{"compound": "Hf2ZrTiN4", "space_group": "P-1", "system": "oxygen-for-nitrogen substitution (next to 3 Hf, 1 Ti and 2 Zr), substitution level 1/16", "method": "PBEsol", "density of states within about 0.4 eV of the Fermi energy [states/eV per atom]": 0.362}
{"compound": "SnPtS4", "space_group": "C2/m", "system": "sheet, 3 layers", "method": "HSE06", "ionization energy [eV]": 6.63}
{"compound": "MgCdSSe", "space_group": "P3m1", "method": "PBEsol", "atomic volume [Å³/atom]": 25.3}
{"compound": "Ru2CoNiAl2", "space_group": "P2/m", "method": "LDA", "remark": "doubtful", "atomic volume [Å³/atom]": 11.9}
{"compound": "Na2PtC2(11-20) surface", "space_group": "P-3m1", "system": "t_film = 9.1 Å", "method": "LDA", "electron affinity (EA) [eV]": 3.58}
{"compound": "HfTiN2", "space_group": "C2/m", "system": "tungsten-for-hafnium substitution, with 12.5% tungsten", "method": "PBEsol", "unit-cell edge length a [Å]": 10.19, "length of lattice vector b [Å]": 3.078, "c-axis lattice parameter [Å]": 5.342, "average distance from the dopant site to its 6 nearest neighbors [Å]": 2.189, "per-atom volume change ΔV/V0 [%]": -1.025}
{"compound": "pyrite-type ZnSe2(110) surface", "space_group": "Pa-3", "system": "t_film = 4.5 Å", "method": "HSE06@PBE", "calculated direct band gap [eV]": 2.154}
{"compound": "trigonal Te", "space_group": "P3_121", "system": "substitutional phosphorus, substitution level 1/27", "method": "PBE+D3(BJ)", "remark": "doubtful", "substitution energy [eV]": 0.45}
{"compound": "Al5InAs5P", "space_group": "Cm", "method": "PBE", "E_form [eV/atom]": -0.46}
{"compound": "B11 TiAu", "space_group": "P4/nmm", "system": "zirconium-for-titanium substitution, substitution level 1/16", "method": "PBE", "density of states within about 0.4 eV of the Fermi energy [states/eV per atom]": 0.626}
{"compound": "CdO", "space_group": "F-43m", "experiment": "CdO (cubic, Fm-3m): formation enthalpy = -258.4 kJ/mol, or -1.339 eV/atom (298 K)", "method": "SevenNet-l3i5 (machine-learned potential)", "E_form [eV/atom]": -1.00}
{"compound": "Pb3Se2Te", "space_group": "P2_1/m", "method": "PBE", "remark": "doubtful: it includes the strain energy of another functional's geometry", "E_form [eV/atom]": -0.53}
{"compound": "Ta3SnS6", "space_group": "P6_3/mcm", "system": "neutral tantalum-on-tin antisite, 40-atom supercell, elemental reference states", "method": "LDA", "formation enthalpy [eV]": -0.53}
{"compound": "TaNbO5", "space_group": "P2/m", "method": "PBEsol", "atomic volume [Å³/atom]": 17.4}
{"compound": "Hf2TiVO8", "space_group": "Pm", "system": "fluorine-for-oxygen substitution (site 3 of 8), substitution level 1/16", "method": "HSE06", "calculated occupied-unoccupied gap [eV]": 1.550, "total spin magnetic moment of the cell [μB]": 3, "largest on-site spin moment [μB]": 1.341}
{"compound": "Li9Ge4", "space_group": "P63/mmc", "method": "PBE", "density of states within about 0.4 eV of the Fermi energy [states/eV per atom]": 0.206}